Ti3AlC [Pm-3m]; optB88-vdW (remark: without LO-TO splitting); highest-frequency Γ mode without LO–TO splitting: 685 cm⁻¹
tetragonal CaMgO₄Sr₂ [I4̄m2]; SG4; hole effective mass m_h* harmonically averaged over directions: 1.077 m0; highest phonon frequency at q = 0 for the cell used in the calculation: 419.2 cm⁻¹
In4GaP2Sb3 [R3m], +2.4% biaxial strain in the (0001) plane; HSE06; E_strained − E_unstrained: 11.66 meV/atom; average in-plane stress (σ_xx + σ_yy)/2 (tensile > 0): 2.496 GPa
orthorhombic SeZr [Cmcm]; r2SCAN-L; formation energy per atom: -1.4 eV/atom
cubic GaNiRhSc [F4̄3m]; PET-OMat-S (machine-learned potential); formation energy per atom: -0.7 eV/atom
TiNbCo6 [P4/mmm]; r2SCAN (remark: doubtful); formation energy per atom: -0.1 eV/atom
NbRh2Al [Fm-3m]; HSE06; cell volume per atom: 15 Å³ per atom
rhombohedral Al₄CuIr₂ [R3̄m]; vdW-DF3-opt2 (remark: doubtful: it includes the strain energy of another functional's geometry); formation energy per atom: -0.7 eV/atom
hexagonal ordered Ba₀.₅Ca₀.₅Se [P6₃/mmc]; r2SCAN; minimum optical phonon frequency ω_min at the Γ point (imaginary modes negative): 52.86 cm⁻¹; average ε_∞: 5.035; orientationally averaged refractive index in the long-wavelength limit: 2.244; Δn (n_e − n_o): 0.093
hexagonal BBaO₃PSr₂ [P6₃mc]; MACE-MPA-0 (machine-learned potential); formation energy per atom: -2.4 eV/atom
rhombohedral C₂HfV₂ [R3̄m]; HSEsol; minimum optical phonon frequency ω_min at the Γ point (imaginary modes negative): 143.2 cm⁻¹
MgPd5 [Cmmm], +2.4% biaxial strain in the (001) plane; r2SCAN+SOC; D(E) averaged from about 0.2 eV below to about 0.2 eV above E_F: 0.989 states/eV per atom; E_strained − E_unstrained: 6.688 meV/atom; average in-plane stress (σ_xx + σ_yy)/2 (tensile > 0): 2.444 GPa
rhombohedral CGe₃Sn₆ [R3m], at 3 GPa; PET-OMAD-S (machine-learned potential); cell volume per atom: 26 Å³ per atom
triclinic Cs₂K₃RbS₂Se₃Te [P1]; PBEsol; calculated band gap: 0.8 eV
tetragonal Al₃IrLa [I4mm]; N12; cell volume per atom: 20 Å³ per atom
tetragonal AuCu₂S₄Sb [I4̄2m], [001] axis strained uniaxially by +1%; MGGAC; D(E) averaged from about 0.2 eV below to about 0.2 eV above E_F: 0.041 states/eV per atom